Calculated properties

[HISS] Al on Si's site near the interface of Si3N4 on the polar faces of Al0.25Ga0.75N, 2.6 Å into the amorphous Si3N4 from interface 1, the metal face, (0001), of Al0.25Ga0.75N against Si3N4, at a site bonded to 4 N (remark: one site in one model; a metastable level in HSE06; involves a charge at which the stack's own anions bond to each other; the defect moves or rebonds away from this site; not converged with the cell's size; the same calculation in HSE06 missed its lab check): transition level above valence band of Al0.25Ga0.75N (+1/0) = 1.93 eV
[HISS] interfacial N dangling bond backed by three Ga, with F added, in SiO2 on the polar faces of Al0.25Ga0.75N, SiO2/Al0.25Ga0.75N interface 2, nitrogen-polar (000-1) orientation of the Al0.25Ga0.75N, 1.1 Å into the Al0.25Ga0.75N (remark: one site in one model; a metastable level in HSE06; a lower structure may be missing; the carrier is trapped on other atoms nearby; the same calculation in HSE06 missed its lab check): transition level above valence band of Al0.25Ga0.75N (+2/+1) = 0.05 eV, transition level above valence band of Al0.25Ga0.75N (+1/0) = 1.11 eV